Calculated properties

BiSb in R3m was studied in GGA-PBEsol, where its formation enthalpy equals -0.01 eV per atom.